Simulation summary

Calculations on kesterite Cu2ZnSnSe4 in I-4, #82 with r2SCAN+rVV10 (remark: doubtful: the gap is so narrow that the bands may be crossed or inverted) yield a theoretical energy band gap of 0.09 eV. Measurements on Cu2ZnSnSe4 (I-4) find a band gap of 1.0 eV (kesterite, approximate value).
With r2SCAN meta-GGA, we obtain for LiIBr2 in P63/mmc (+1% uniaxial strain along [1-100]) (remark: doubtful) a ⟨ε∞⟩ of 4.412 and a n∞ (orientational average) of 2.101.